Crystal	Space group	Method	net spin moment [μ_B/atom]
Li<sub>2</sub>ThO<sub>3</sub>	Immm	r²SCAN	0.0